DFT results

Al6PSb2As3 (space group Pm, no. 6) was studied in PBEsol, where its calculated bandgap equals 0.64 eV.
A sheet of SnAsSe3 (space group R-3) (1 layer) was studied in HSE06@PBE, where its calculated bandgap equals 1.00 eV.
Within PBE, a Tl3Pb(0001) slab (space group P6_3/mmc, no. 194) (film thickness 11.2 Å) is found to have a calculated bandgap of 0.00 eV.
an ordered Ge0.75Si0.25(11-20) slab (space group R3m, no. 160) (12.0 Å thick hydrogen-passivated film) was studied in HSE06@PBE, where its calculated bandgap equals 1.38 eV.